1. tetragonal PbPdBaSi₂ in I4mm, No. 107, on the lattice of BaPdGeSi2: DFT (PBEsol) computed band gap 0.00 eV